crystal & method & minimum atom–atom distance between film and substrate [Å] & interface dipole barrier [eV] \\
\hline
cubic HoMg(110)/orthorhombic RuAs$_{2}$(010) interface & r2SCAN+rVV10 & 2.56 & -1.19 \\
Fd-3m ZrMo2(110) on C2/m Al2O3(100) & r2SCAN+rVV10 & 2.27 & 1.30 \\
hexagonal Nb$_{3}$S$_{4}$(10-10)/tetragonal AgAlS$_{2}$(101) interface & r2SCAN+rVV10 & 2.45 & -0.97 \\
Cmcm HfSi2(010) on P4mm BaTiO3(100) & r2SCAN+rVV10 & 2.11 & -0.09 \\